Simulation summary

Task: estimate the GGA-PBEsol result for diamond cubic tin.
Answer: bulk modulus 42 GPa
In the lab, it shows a bulk modulus of 42.5 GPa (semiconducting form).

Q: What does HISS give for Ge₁₃C (I-4m2, No. 119) (under biaxial strain of -1% in the (001) plane) (remark: doubtful)?
A: The calculated smallest direct gap is 0.337 eV.

Task: estimate the N12 result for BeOsGe (I4mm).
Answer: formation energy -0.31 eV per atom

Q: What does r²SCAN give for the rubidium magnesium thallium fluoride RbMgTlF₄ (I4mm, No. 107) (under biaxial strain of -2.4% in the (001) plane)?
A: The lattice constant a is 3.934 Å, the lattice constant c is 14.36 Å, the density is 5.832 g/cm³, the mean distance to the nearest neighbour is 2.211 Å, the shortest distance from Tl to its first shell of neighbours is 2.783 Å and the longest distance from Tl to its first shell of neighbours is 3.086 Å.

Q: What does GGA-PBEsol give for Cd2Zn2STe3 (P3m1)?
A: The shear modulus (Hill average) is 15.79 GPa, the Young's modulus (Hill average) is 42.59 GPa, the elastic constant C11 is 64.31 GPa, the elastic constant C12 is 37.44 GPa, the elastic constant C13 is 32.25 GPa and the elastic constant C33 is 92.57 GPa.

Q: What does HSE06 give for GeSi3 (P2/m) (-1.5% biaxial strain in the (010) plane, other dimensions held)?
A: The mean distance to the nearest neighbour is 2.336 Å, the shortest distance from Si to its first shell of neighbours is 2.306 Å and the longest distance from Si to its first shell of neighbours is 2.383 Å.

Task: estimate the r²SCAN result for intermetallic FeCo₄ (R-3m, No. 166).
Answer: density of states within about 0.2 eV of the Fermi level 0.643 states/eV per atom, spin polarisation near the Fermi level -60.07 % and largest spin moment on one atom 2.840 μB

Task: estimate the GGA-PBEsol result for LuSi₂NbO₈ (I-4, No. 82).
Answer: long-wavelength refractive index (mean over directions) 2.232 and birefringence (extraordinary less ordinary index) -0.052

Task: estimate the GGA-PBEsol result for intermetallic BaSrGa₄ (P6/mmm, No. 191).
Answer: density of states within about 0.2 eV of the Fermi level 0.521 states/eV per atom, Drude plasma energy (mean over directions) 3.211 eV, Drude plasma energy (in the basal plane) 3.765 eV, Drude plasma energy (along c) 1.609 eV, resistivity times mean free path, ρλ (mean over directions) 22.44 10⁻¹⁶ Ω m² and resistivity times mean free path, ρλ (in the basal plane) 17.18 10⁻¹⁶ Ω m²

Task: estimate the LDA+U result for Cd₂Zn₅S₅Te₂ (R3m, No. 160) (remark: doubtful: the gap is so narrow that the bands may be crossed or inverted).
Answer: calculated band gap 0.12 eV

Q: What does r²SCAN give for LaCo₂BGe (I4mm, No. 107)?
A: The resistivity times mean free path, ρλ (along c) is 10.06 10⁻¹⁶ Ω m².

Task: estimate the AM05 result for intermetallic ZrAgCu (I4mm, No. 107).
Answer: volume 16.6 Å³ per atom